Computed values

r2SCAN molecular dynamics gives the recoil ejection of SiCl from the surface of Si(111), with one H on each top Si atom, then modified (H replaced by Cl: 2.6 per nm²) (kick along the outward normal to the group SiCl as a whole, which has 3 Si-Si bonds to the surface and whose Si lies 2.08 Å below the highest atom, 1.15 nm² cell at 0 K, one trajectory after a recoil of 9.603 eV) a kinetic energy of the SiCl along the normal (at 124.17 fs) of 0.83 eV.